RhAl (Pm-3m), Y migration by the vacancy mechanism, on Rh's site, paired with a vacancy of Rh, rich limits set by the pure elements or spontaneous vacancies, ignoring other compounds / r2SCAN (remark: this method missed its lab check; may not be converged with the cell's size; an upper bound; diffusion in real samples may be far faster) / activation energy for diffusion including vacancy formation in the rhodium-rich limit 5.16 eV / activation energy for diffusion including vacancy formation in the aluminum-rich limit 3.38 eV
Nb2N (P-31m), Ge migration by the vacancy mechanism, on Nb's site, paired with a vacancy of Nb, rich limits set by the pure elements or spontaneous vacancies, ignoring other compounds / optB86b-vdW on r²SCAN geometries (remark: the same calculation in r2SCAN missed its lab check; diffusion in real samples may be far faster) / activation energy for diffusion including vacancy formation in the niobium-rich limit 5.52 eV / activation energy for diffusion including vacancy formation in the nitrogen-rich limit 3.95 eV
zirconium (P6_3/mmc, No. 194), vacancy-mediated migration of Mg, on Zr's site, paired with a vacancy of Zr / optB86b-vdW on r²SCAN geometries (remark: the same calculation in r2SCAN missed its lab check on differences between solutes) / intrinsic diffusion activation energy (equilibrium vacancies) 2.81 eV / Ea for diffusion at constant cv 0.64 eV
Ti5Si3 (P63/mcm), La migration by the vacancy mechanism, on Ti's site, paired with a vacancy of Ti, rich limits set by the pure elements or spontaneous vacancies, ignoring other compounds / PBEsol on r²SCAN geometries (remark: the same calculation in r2SCAN missed its lab check; an upper bound; diffusion in real samples may be far faster) / activation energy for diffusion including vacancy formation in the titanium-rich limit 5.44 eV / activation energy for diffusion including vacancy formation in the silicon-rich limit 4.10 eV
molybdenum monocarbide (P-6m2, No. 187), vacancy-mediated migration of Mn, on C's site, paired with a vacancy of C, rich limits set by the pure elements or spontaneous vacancies, ignoring other compounds / PBEsol on r²SCAN geometries (remark: the same calculation in r2SCAN missed its lab check; diffusion in real samples may be far faster) / activation energy for diffusion including vacancy formation in the molybdenum-rich limit 3.81 eV / activation energy for diffusion including vacancy formation in the carbon-rich limit 4.26 eV
ruthenium aluminide (Pm-3m, No. 221), vacancy-mediated migration of K, on Ru's site, paired with a vacancy of Ru, rich limits set by the pure elements or spontaneous vacancies, ignoring other compounds / PBEsol on r²SCAN geometries (remark: the same calculation in r2SCAN missed its lab check; may not be converged with the cell's size; an upper bound; diffusion in real samples may be far faster) / activation energy for diffusion including vacancy formation in the ruthenium-rich limit 3.68 eV / activation energy for diffusion including vacancy formation in the aluminum-rich limit 2.42 eV
tantalum nitride (P-62m, No. 189), vacancy-mediated migration of Zn, on Ta's site, paired with a vacancy of Ta, rich limits set by the pure elements or spontaneous vacancies, ignoring other compounds / RPBE on r²SCAN geometries (remark: the same calculation in r2SCAN missed its lab check; may not be converged with the cell's size; diffusion in real samples may be far faster) / activation energy for diffusion including vacancy formation in the tantalum-rich limit 5.98 eV / activation energy for diffusion including vacancy formation in the nitrogen-rich limit 4.02 eV